Task: estimate the r2SCAN+SOC result for FeNi5Rh4 [C2/m].
Answer: orbital contribution to the Fe magnetic moment with spins oriented along [0.17 0 1] 0.057 μB and μ_orb of Fe (spins ∥ b) 0.057 μB

Task: estimate the r2SCAN+SOC result for Mo2Fe3B2 [Cmmm].
Answer: orbital contribution to the Mo magnetic moment with spins oriented along the a axis 0.005 μB